Simulation summary

Compound; Symmetry; Case; Theory; Remark; Result
a-InGaZnO (In:Ga:Zn = 1:4:1); -; "O atom (bonded to 1 In and 2 Ga; to 1 In and 3 Ga without the defect; 2.64 Å from the defect) at an O vacancy holding two H (charge +2; as one H on metal and a hydroxyl; the missing O was bonded to 3 Ga; nearest metals Ga at 1.8 Å, Ga at 2.4 Å, Ga at 2.8 Å, Ga at 2.9 Å and Ga at 3.1 Å)"; r2SCAN; "not checked against measurements; a learned potential made the glass; without the cell's charged background, about 0.2 eV higher per unit of positive charge; with the core hole its sign may differ"; "initial-state oxygen 1s core-electron binding energy minus its mean value in the film without defects 0.39 eV; O 1s binding energy shift without final-state effects, relative to the same atom in the absence of the defect -0.11 eV"
H/Si(001)-(2×1), H-covered everywhere but the reaction site; -; reaction SiH2Cl2(g) → SiH2Cl* + Cl* (dissociative adsorption) at the two atoms of one dimer (bare Ge and bare Ge), in-plane supercell area 2.36 nm²; transition-state theory on rev-vdW-DF2//r²SCAN+rVV10; r2SCAN+rVV10 missed its lab check on barriers; "log₁₀ of the rate of crossing the barrier from the gas, per free site, in s⁻¹, at p = 1 Torr and T = 400 °C 0.8; log₁₀ of the rate of crossing the barrier from the gas, per free site, in s⁻¹, at p = 1 Torr and T = 600 °C 1.0; log₁₀ of the rate of crossing the barrier from the gas, per free site, in s⁻¹, at p = 1 Torr and T = 800 °C 1.1; log₁₀ of the rate of crossing the barrier from the gas, per free site, in s⁻¹, at p = 1 Torr and T = 1000 °C 1.3; log10 of the rate constant in s⁻¹ from the adsorbed state at 400 °C 9.0; log10 of the rate constant in s⁻¹ from the adsorbed state at 600 °C 9.7"
gaseous GeCl2(OH); -; name: dichloro(hydroxo)germanium; ωB97X-D3(BJ); -; sum of Hirshfeld spin populations on O and H of the hydroxo ligand 0.12
H adsorbed on clean InP(110), coverage 10.9 nm⁻²; -; reaction 1/2 H2(g) → H(surface), 1.47 nm² slab cell; RPBE//r²SCAN+rVV10; "r2SCAN+rVV10 missed its lab check on metals; a rebuilt layer, which a real surface needn't reach"; "average reaction energy from zero to this coverage 0.03 eV; coverage-averaged reaction energy, 8.2 nm⁻² → this coverage 0.37 eV"
P-4m2 phase of Si3Ge with indium substituted for 0.694% of its silicon atoms (2.5×10²⁰ dopants per cm³); -; ordered alloy, periodic array of neutral dopants, site beside 2 Si and 2 Ge, at the undoped r2SCAN lattice, site symmetry mm2; r2SCAN; "the same calculation in HSE06 missed its lab check; another form is close in energy, and other methods may prefer it"; spin-orbit-induced change in the Drude effective mass of the dopant-free host with the same number of holes in rigid bands 11 %
surface reaction TiCpCl3(ads) + Al(CH3)2Cl(ads) → TiCpCl2(ads) + Al(CH3)2Cl2(ads) on Al-terminated γ-TiAl(110); -; -; harmonic transition-state theory on RPBE//rev-vdW-DF2; "may include the slab's own magnetism; the program warned about an electronic state; only an estimate, as no saddle converged; further bonds break past the saddle"; common logarithm of the rate constant of the back reaction in s⁻¹ per site, at 300 °C and unit coverages -1.3
Y5Ru2; C2/c; r2SCAN-optimized geometry with lattice parameters b < c < a; PBEsol + Boltzmann transport with a constant mean free path; the same calculation in r2SCAN missed its lab check; orientation-averaged normal Hall coefficient at 295 K (low field, negative for n-type conduction) -6.36 ×10⁻¹⁰ m³/C
bare AlN(10-10); -; "band of the rock of CH3 bonded to Si (the 3rd highest in wavenumber of 3 such; one mode per cell) at the reacting site after the step SiMe3(NMe2) → SiMe3* + NMe2*, 0.9 nm² per periodic cell"; rev-vdW-DF2; "not checked against measurements; the product may have lower forms"; per-cell infrared absorption intensity for light polarized normal to the surface 19 km/mol